Calculated properties

monoclinic NiAu (C2/m, no. 12), -3% isotropic strain within the (100) plane by DFT (PBEsol) -> DOS within ~0.2 eV of EF 1.162 states/eV per atom, spin polarization around the Fermi energy -57.75 %, max. atomic spin moment ms 0.329 μB, ⟨σ∥⟩ (tension positive) -10.66 GPa
trigonal HfZrWN3 (P3m1, no. 156) by RPBE -> DOS within ~0.2 eV of EF 0.462 states/eV per atom
monoclinic PtPd2Ni3Si3 (Pm, no. 6), -2% isotropic strain within the (001) plane by DFT (PBE) -> DOS within ~0.2 eV of EF 0.220 states/eV per atom, total energy per atom referenced to zero strain 6.850 meV atom⁻¹, ⟨σ∥⟩ (tension positive) -4.102 GPa
cubic WIr3 (Pm-3m, no. 221) by DFT (PBEsol) -> DOS within ~0.2 eV of EF 0.678 states/eV per atom, mean Fermi speed 4.717 10⁵ m/s
tetragonal TiCoCuPt (P4mm, no. 99) by r2SCAN+rVV10 (remark: doubtful) -> DOS within ~0.2 eV of EF 0.454 states/eV per atom, mean Fermi speed 2.267 10⁵ m/s
orthorhombic Ni5AuSn2 (Amm2, no. 38), -4.5% strain applied along the [010] axis by LAK -> DOS within ~0.2 eV of EF 0.500 states/eV per atom
In2B2AsSb3 (Imm2), at 0.5 GPa by r2SCAN+SOC -> DOS within ~0.2 eV of EF 0.407 states/eV per atom
monoclinic ordered PtGe0.5Si0.5 (P2_1, no. 4) by DFT (PBEsol) -> DOS within ~0.2 eV of EF 0.312 states/eV per atom
Zr2TiPdSi4 (Pm), +4.5% uniaxial strain along [001] by SCAN -> DOS within ~0.2 eV of EF 0.389 states/eV per atom
Ag4Se3 (R-3m) by RPBE -> DOS within ~0.2 eV of EF 0.626 states/eV per atom
tetragonal Y3Ti3Al2C2 (P4mm, no. 99), +3% isotropic strain within the (100) plane by DFT-LDA -> DOS within ~0.2 eV of EF 0.751 states/eV per atom
Cr3Te4, two-dimensional structure by DFT-LDA -> DOS within ~0.2 eV of EF 0.505 states/eV per atom, spin polarization around the Fermi energy 93.80 %, max. atomic spin moment ms 4.014 μB
hexagonal WCrAlC (P6_3mc, no. 186) by DFT (PBE) -> DOS within ~0.2 eV of EF 0.733 states/eV per atom
hexagonal SbVSe4 (P-6m2, no. 187), -1% isotropic strain within the (0001) plane by DFT-LDA -> DOS within ~0.2 eV of EF 0.477 states/eV per atom, spin polarization around the Fermi energy -26.64 %, max. atomic spin moment ms 1.070 μB
hcp Fe (P63/mmc) by rSCAN (remark: not the ground state; doubtful) -> DOS within ~0.2 eV of EF 1.191 states/eV per atom, mean Fermi speed 3.669 10⁵ m/s
trigonal Ti3Se2Te4 (P3m1, no. 156) by r2SCAN+rVV10 -> DOS within ~0.2 eV of EF 0.374 states/eV per atom
cubic NaBaNbBiO6 (F-43m, no. 216), pressurized to 8 GPa by DFT (PBEsol) -> DOS within ~0.2 eV of EF 0.170 states/eV per atom
hexagonal Ti2SiPb (P-6m2, no. 187), -1.5% isotropic strain within the (0001) plane by r2SCAN+rVV10 -> DOS within ~0.2 eV of EF 0.665 states/eV per atom
TaMo3N4 (P2/m), +1.5% uniaxial strain along [001] by DFT (PBE) -> DOS within ~0.2 eV of EF 0.504 states/eV per atom, total energy per atom referenced to zero strain 4.785 meV atom⁻¹, σ (uniaxial, tension positive) 9.791 GPa
orthorhombic HfVB2 (Pmn2_1, no. 31), sheared by +0.75% between the [001] and [010] axes by DFT (PBEsol) -> DOS within ~0.2 eV of EF 0.414 states/eV per atom, total energy per atom referenced to zero strain 0.357 meV atom⁻¹, shear stress σs 1.416 GPa
LiPd4AgAl2 (R-3m) by DFT (PBEsol) -> DOS within ~0.2 eV of EF 0.391 states/eV per atom
cubic MoRuSi (F-43m, no. 216) by DFT (PBEsol) (remark: doubtful) -> DOS within ~0.2 eV of EF 0.130 states/eV per atom
tetragonal Ta2Ga3 (P4/m, no. 83) by PW91 -> DOS within ~0.2 eV of EF 0.472 states/eV per atom
tetragonal SrAgNiAs2 (I-4m2, no. 119), +2% equibiaxial strain in (001), other strain components zero by SCAN -> DOS within ~0.2 eV of EF 0.380 states/eV per atom